Simulation summary

Si0.5Ge0.5(100)-(2×1):Cl (one Cl per dimer atom), etch step (*Ge)(*Si)(*SiCl)GeCl + HCl(g) → (*Si)(*SiCl)GeCl2 + *GeH (HCl breaking the Ge-Ge back bond), at the Ge that starts bonded to Cl at 2.16, Si at 2.40, Si at 2.47 and Ge at 2.44 Å, whose 2.44 Å bond breaks, 1.22 nm² cell / r2SCAN+rVV10 (remark: one random arrangement of the alloy) / length of the new Ge-Cl bond in the product: 2.17 Å / length of the new Ge-H bond in the product: 1.54 Å